At the ωB97M-V//ωB97X-D3(BJ) level, the gas-phase dissociation Mg(NH2)(OiPr) → Mg(OiPr) + NH2 (remark: not checked against measurements) shows a BDE(0 K) of 3.62 eV.

According to ωB97M-V//ωB97X-D3(BJ), the splitting of a free SiH2(NH2)2 molecule into neutral SiH(NH2)2 and H fragments (remark: not checked against measurements) has a BDE(0 K) of 3.99 eV.